## ZrS3 [P2_1/m, No. 11]
r²SCAN results
electron-phonon contribution to the band gap temperature coefficient at 300 K (fixed lattice): -0.27 meV/K
zero-point vibrational correction to the bandgap without lattice expansion: -80 meV
phonon-induced band gap shift at 300 K (fixed lattice, including zero-point motion): -126 meV

## SrTaSbO6 [P-31c, No. 163]
r²SCAN results
electron-phonon contribution to the band gap temperature coefficient at 300 K (fixed lattice): -0.87 meV/K
zero-point vibrational correction to the bandgap without lattice expansion: -585 meV
phonon-induced band gap shift at 300 K (fixed lattice, including zero-point motion): -741 meV

## Ag2Al2Te3Se [C2, No. 5]
r²SCAN results
implicit (volume expansion) part of the temperature derivative of the energy gap at 300 K: -0.06 meV/K
ΔEg from zero-point lattice expansion: -13 meV
lattice-expansion term of the band-gap renormalisation at 300 K: -21 meV

## chalcopyrite AgGaSe2
r²SCAN results
dE_g/dT at 300 K: -0.08 meV/K
zero-point motion correction to the bandgap: -49 meV
total bandgap shift (zero-point + thermal) at 300 K: -49 meV
band gap shift ΔEg at 300 K relative to 0 K: 0.00 meV
average electronic permittivity εel: 7.80
experiment: electronic permittivity = 6.8 (298 K)

## HfSiO4 [I4_1/amd, No. 141]
r²SCAN results
electron-phonon contribution to the band gap temperature coefficient at 300 K (fixed lattice): -0.58 meV/K
zero-point vibrational correction to the bandgap without lattice expansion: -600 meV
phonon-induced band gap shift at 300 K (fixed lattice, including zero-point motion): -684 meV

## AgCd2InS4 [I-42m, No. 121]
r²SCAN results
electron-phonon contribution to the band gap temperature coefficient at 300 K (fixed lattice): -0.23 meV/K
zero-point vibrational correction to the bandgap without lattice expansion: -74 meV
phonon-induced band gap shift at 300 K (fixed lattice, including zero-point motion): -114 meV

## NaHg2O2I [P6_222, No. 180]
r²SCAN results
dE_g/dT at 300 K: -0.71 meV/K
zero-point motion correction to the bandgap: -166 meV
total bandgap shift (zero-point + thermal) at 300 K: -326 meV
band gap shift ΔEg at 300 K relative to 0 K: -160 meV
average electronic permittivity εel: 4.90

## CuPt-ordered Ga0.5Al0.5As
r²SCAN results
electron-phonon contribution to the band gap temperature coefficient at 300 K (fixed lattice): -0.32 meV/K
zero-point vibrational correction to the bandgap without lattice expansion: -49 meV
phonon-induced band gap shift at 300 K (fixed lattice, including zero-point motion): -119 meV

## GaAlSb2 [R3m]
r²SCAN results
dE_g/dT at 300 K: -0.31 meV/K
zero-point motion correction to the bandgap: -46 meV
total bandgap shift (zero-point + thermal) at 300 K: -111 meV
band gap shift ΔEg at 300 K relative to 0 K: -65 meV
average electronic permittivity εel: 12.50

## forsterite (Mg2SiO4)
r²SCAN results
electron-phonon contribution to the band gap temperature coefficient at 300 K (fixed lattice): -0.66 meV/K
zero-point vibrational correction to the bandgap without lattice expansion: -634 meV
phonon-induced band gap shift at 300 K (fixed lattice, including zero-point motion): -722 meV

## Na2TiI6 [P2_1/c, No. 14]
r²SCAN results
electron-phonon contribution to the band gap temperature coefficient at 300 K (fixed lattice): -0.74 meV/K
zero-point vibrational correction to the bandgap without lattice expansion: -131 meV
phonon-induced band gap shift at 300 K (fixed lattice, including zero-point motion): -295 meV

## zinc-blende BeSe [F-43m]
r²SCAN results
implicit (volume expansion) part of the temperature derivative of the energy gap at 300 K: 0.04 meV/K
ΔEg from zero-point lattice expansion: 19 meV
lattice-expansion term of the band-gap renormalisation at 300 K: 26 meV

## Y3GaO6 [Cmc2_1, No. 36]
r²SCAN results
electron-phonon contribution to the band gap temperature coefficient at 300 K (fixed lattice): -0.80 meV/K
zero-point vibrational correction to the bandgap without lattice expansion: -516 meV
phonon-induced band gap shift at 300 K (fixed lattice, including zero-point motion): -644 meV

## ordered Hf0.75Zr0.25O2 [I-42m, No. 121]
r²SCAN results
electron-phonon contribution to the band gap temperature coefficient at 300 K (fixed lattice): -0.55 meV/K
zero-point vibrational correction to the bandgap without lattice expansion: -443 meV
phonon-induced band gap shift at 300 K (fixed lattice, including zero-point motion): -530 meV

## Y3InO6 [R-3, No. 148]
r²SCAN results
dE_g/dT at 300 K: -0.71 meV/K
zero-point motion correction to the bandgap: -494 meV
total bandgap shift (zero-point + thermal) at 300 K: -604 meV
band gap shift ΔEg at 300 K relative to 0 K: -110 meV
average electronic permittivity εel: 3.80

## α-AgGaO2 [R-3m]
r²SCAN results
implicit (volume expansion) part of the temperature derivative of the energy gap at 300 K: -0.07 meV/K
ΔEg from zero-point lattice expansion: -27 meV
lattice-expansion term of the band-gap renormalisation at 300 K: -37 meV

## ordered ZnTe0.25Se0.75 [P-43m, No. 215]
r²SCAN results
dE_g/dT at 300 K: -0.38 meV/K
zero-point motion correction to the bandgap: -65 meV
total bandgap shift (zero-point + thermal) at 300 K: -146 meV
band gap shift ΔEg at 300 K relative to 0 K: -81 meV
average electronic permittivity εel: 6.80

## corundum-type Mg4Nb2O9
r²SCAN results
implicit (volume expansion) part of the temperature derivative of the energy gap at 300 K: -0.03 meV/K
ΔEg from zero-point lattice expansion: -12 meV
lattice-expansion term of the band-gap renormalisation at 300 K: -15 meV

## kesterite-type Cu2ZnSnS4
r²SCAN results
electron-phonon contribution to the band gap temperature coefficient at 300 K (fixed lattice): -0.12 meV/K
zero-point vibrational correction to the bandgap without lattice expansion: -44 meV
phonon-induced band gap shift at 300 K (fixed lattice, including zero-point motion): -63 meV

## MgZnTeSe [R3m, No. 160]
r²SCAN results
dE_g/dT at 300 K: -0.62 meV/K
zero-point motion correction to the bandgap: -97 meV
total bandgap shift (zero-point + thermal) at 300 K: -234 meV
band gap shift ΔEg at 300 K relative to 0 K: -137 meV
average electronic permittivity εel: 5.80

## Mg6SeS5 [C2/m]
r²SCAN results
electron-phonon contribution to the band gap temperature coefficient at 300 K (fixed lattice): -0.38 meV/K
zero-point vibrational correction to the bandgap without lattice expansion: -188 meV
phonon-induced band gap shift at 300 K (fixed lattice, including zero-point motion): -247 meV

## zinc blende GaSb [F-43m, No. 216]
r²SCAN results
dE_g/dT at 300 K: -0.33 meV/K
zero-point motion correction to the bandgap: -45 meV
total bandgap shift (zero-point + thermal) at 300 K: -114 meV
band gap shift ΔEg at 300 K relative to 0 K: -69 meV
average electronic permittivity εel: 15.20
experiment: electronic permittivity = 14.4 (cubic)

## orthorhombic YAlO3
r²SCAN results
electron-phonon contribution to the band gap temperature coefficient at 300 K (fixed lattice): -0.71 meV/K
zero-point vibrational correction to the bandgap without lattice expansion: -600 meV
phonon-induced band gap shift at 300 K (fixed lattice, including zero-point motion): -705 meV

## SrCaSb [I4/mmm, No. 139]
r²SCAN results
dE_g/dT at 300 K: -0.10 meV/K
zero-point motion correction to the bandgap: -37 meV
total bandgap shift (zero-point + thermal) at 300 K: -54 meV
band gap shift ΔEg at 300 K relative to 0 K: -17 meV
average electronic permittivity εel: 11.90